Task: estimate the r²SCAN result for tetragonal La2PtO4 (I4/mmm, #139).
Answer: cell volume per atom 15 Å³ per atom